Computed values

At the PBE+U level, an atomically thin sheet of GeCrTe₃ shows an electron affinity of 4.31 eV. According to r²SCAN, the (111) surface of cuprite-type Ag2O (Pn-3m) (5.4 Å film) has an electron affinity of 4.55 eV. At the PBEsol level, a (010)-oriented surface of ZnHgCdTe₃ (#8) (9.2 Å film) shows an electron affinity of 4.13 eV. At the PBE level, the (010) surface of M'-YTaO4 (P2/c) (10.8 Å film) shows an electron affinity of 3.27 eV. At the PBE level, a (112̄0)-oriented surface of indium mononitride (5.4 Å film) shows an electron affinity of 4.82 eV. When InN (P63mc) is measured, the electron affinity is 5.8 eV (approximate value). At the r2SCAN0 level, the (110) surface of zinc-blende AlP (F-43m) (15.5 Å film) shows an electron affinity of 4.02 eV. At the LDA level, a (010)-oriented surface of ordered Hf₀.₅Ti₀.₅O₂ (#7) (9.9 Å film) shows an electron affinity of 4.50 eV. At the RPBE level, an atomically thin sheet of MoSeTe (#164) (2 layers) shows an electron affinity of 4.27 eV.